Calculated properties

harmonic transition-state theory on rev-vdW-DF2 predicts that the surface reaction CH3C(O)NCH2* + O* ⟶ CH3C(O)NCH* + OH* on the Rh(111) slab (remark: this method missed its lab check on barriers) has a log₁₀(k1/s⁻¹), forward step, per site with θ = 1 for each adsorbed reactant, T = 200 °C of -1.2, a log₁₀(k1/s⁻¹), forward step, per site with θ = 1 for each adsorbed reactant, T = 300 °C of 1.4, a log₁₀(k1/s⁻¹), forward step, per site with θ = 1 for each adsorbed reactant, T = 400 °C of 3.2 and a log₁₀(k_−1/s⁻¹), reverse step, per site with θ = 1 for each reacting adsorbate, T = 300 °C of 3.8. LAK on r2SCAN geometries predicts that an O atom (bonded to 2 Ga and 1 Zn; 2.91 Å from the defect) at interstitial H (charge -1; as a hydroxyl; nearest metals Zn at 2.5 Å, Zn at 2.5 Å, In at 2.6 Å, In at 2.9 Å and In at 3.0 Å) in amorphous oxide with a metal composition of In:Ga:Zn = 4:2:3 (remark: such values missed their lab check; a learned potential made the glass; it may ionize in a larger cell; metals trap two of the electrons, and in HSE06 such forms are almost never as stable as charge +1) has a ¹⁷O C_Q of 5.17 MHz. r2SCAN + dilute-defect thermodynamics gives Al8Mo3 (C2/m) (0.2 at.% excess Al, monoclinic angle β = 101°) (remark: this method missed its lab check on diffusion in compounds; a lower path may exist) an Arrhenius activation energy of Da for the Mo antisite-vacancy pair at 300 °C, including defect formation and migration of 8.01 eV and an effective activation energy for Mo interstitial-mediated diffusion along the a axis at 300 °C (formation + migration) of 8.18 eV. RPBE predicts that H2O adsorbed on bare Ta(110) (coverage 0.81 per nm², intact) (remark: at best metastable, as a reacted form is lower in r2SCAN+rVV10) has a shortest O-Ta bond length between adsorbate and surface of 2.53 angstrom. r2SCAN meta-GGA gives an O vacancy (charge +1; the missing O was bonded to 3 In and 1 Ga; nearest metals In at 2.1 Å, In at 2.3 Å, Ga at 2.7 Å, In at 2.8 Å and In at 3.6 Å) in InGaZnO4 quenched into the amorphous state at 270 K ps⁻¹ (remark: not checked against measurements; a learned potential made the glass; it may ionize in a larger cell; this form is never the stable one in HSE06) an RMS field spread σB of the whole In, Ga and H EPR hyperfine pattern about its center of gravity of 524.8 mT, a standard deviation σ of the entire In, Ga and H hyperfine pattern in ESR after removing the nucleus with the largest contribution of 36.1 mT and a normalized participation ratio of the spin density (~170-atom cell) of 0.034. r2SCAN meta-GGA predicts that an In atom (neighbours O at 2.09, 2.13, 2.20, 2.23, 2.25 and 2.38 Å; nearest metal Zn at 2.89 Å; 3.42 Å from the defect) at an O vacancy (charge +1; the missing O was bonded to 2 In and 2 Zn; nearest metals Zn at 2.0 Å, In at 2.1 Å, In at 2.4 Å, Zn at 2.8 Å and In at 3.4 Å) in amorphous oxide with a metal composition of In:Ga:Zn = 2:1:3 (remark: not checked against measurements; a learned potential made the glass; it may ionize in a larger cell; this method's Ga and In couplings were 30 to 70% too small in two measured radicals; the isotropic part lacks core polarization; this form is never the stable one in HSE06) has a ¹¹⁵In isotropic hyperfine coupling constant of 115 MHz, a principal value of A(¹¹⁵In) with the smallest magnitude of 113 MHz, a ¹¹⁵In hyperfine interaction along the principal axis of second-strongest coupling of 114 MHz and a largest-magnitude principal value of the ¹¹⁵In hyperfine tensor of 118 MHz. B3LYP-D4/C-PCM with 12 explicit outer waters gives the monocation [Cu(C2H8N2)2]⁺ in water solution (tetrahedral, singlet, ligand bound by 4 amine N; ligand, in any protonation state: ethylenediamine) a dav(Cu–N_amine) of 2.135 angstrom, a no. of H-bonds donated to outer H₂O of 2 and a hydrogen-bond number NHB (donor: outer waters, acceptor: solute) of 0.00. HSE06 hybrid DFT gives Ir on the Si site (Ir_Si) in alpha-quartz SiO2 (charge +2, spin 1/2, about C2 symmetry, nucleus: Si with 4 O at 1.58 to 1.74 Å, 3.23 Å from the atom with the most spin, mean of 2 alike) (remark: the isotropic part lacks core polarization) a ²⁹Si isotropic hyperfine coupling constant of 1.66 MHz and a ²⁹Si dipolar hyperfine coupling T (A∥ = a_iso + 2T) of -0.43 MHz.